DFT results

1. orthorhombic La2Ga3 in Cmcm, #63: DFT (r2SCAN) magnetic moment 0.00 μB/atom
2. tetragonal Ca3Ag8PtV16O48 in P4, #75: r²SCANh magnetic moment 0.00 μB/atom
3. NaSi6N4 in Cc: DFT (r2SCAN) magnetic moment 0.00 μB/atom
4. trigonal Pa2C in P-3m1, #164: DFT (r2SCAN) (remark: the magnetic order is undecided) magnetic moment 0.38 μB/atom
5. tetragonal CsAg2Te2 in P4/nmm, #129: DFT (r2SCAN) magnetic moment 0.00 μB/atom
6. orthorhombic Zr3Si2AsS3 in Pmmn, #59: DFT (r2SCAN) magnetic moment 0.00 μB/atom
7. tetragonal AuPaO4 in I4/mcm, #140: DFT (r2SCAN) magnetic moment 0.00 μB/atom
8. tetragonal Rh2AlPb in P4/mmm, #123: DFT (r2SCAN) magnetic moment 0.00 μB/atom